Simulation summary

ilmenite-type TiSnO3 in #148 by HSE => computed direct gap E_g^dir 2.65 eV
Sr2AlOsO6 in #65 by r²SCAN => computed direct gap E_g^dir 1.20 eV
LuAlWO6 in #149 by HSE => computed direct gap E_g^dir 4.74 eV, volumetric mass density 7.76 g/cm³
Tl2PbHfSe4 in #15 by HSE => computed direct gap E_g^dir 2.03 eV
LiGaSe2 (lithium gallium diselenide) in #152 by HSE => computed direct gap E_g^dir 2.84 eV [experimental value: LiGaSe2 (Pna21): band gap = 3.65 eV (single crystal, 298 K)]
CaSb2O4 in #12 by HSE => computed direct gap E_g^dir 4.02 eV
TaNbS2Cl6 in #2 by HSE => computed direct gap E_g^dir 2.59 eV
Ni3Se2S in #194 by r²SCAN => computed direct gap E_g^dir 0.57 eV
Cs2CuGaCl6 in #44 by HSE => computed direct gap E_g^dir 2.25 eV
BaHgO2 in #187 by HSE => computed direct gap E_g^dir 4.38 eV
KZnP in #194 by r2SCAN+rVV10 => computed direct gap E_g^dir 1.37 eV
LaCeFe2O6 in #26 by HSE => computed direct gap E_g^dir 2.33 eV, volumetric mass density 6.71 g/cm³
cubic perovskite RbHgF3 by HSE => computed direct gap E_g^dir 5.28 eV
Pb2Cu2OF6 in #1 by r²SCAN => computed direct gap E_g^dir 0.70 eV
PtSbAs in #198 by HSE => computed direct gap E_g^dir 0.78 eV
LuSF in Cmcm by GGA-PBE => computed direct gap E_g^dir 3.50 eV